{"formula": "Ga2Al5As2Sb5", "sg": "R3m, No. 160", "case": "+1.2% strain applied along the [0001] axis", "xc": "HSE06", "average volume per atom [Å³/atom]": 27.6}